{"compound": "periclase (magnesium monoxide)", "system": "N(O), charge +2, spin 1/2, about C2v symmetry, nucleus: Mg with 5 O at 1.93 to 2.16 Å and 1 N at 1.98 Å, 1.98 Å from the atom with the most spin, mean of 2 alike", "method": "DFT-HSE06", "remark": "this charge is never the stable one; the isotropic part lacks core polarization", "²⁵Mg isotropic hyperfine coupling constant [MHz]": 2.12, "anisotropic ²⁵Mg hyperfine coupling constant b (A∥ = a + 2b) [MHz]": -0.30}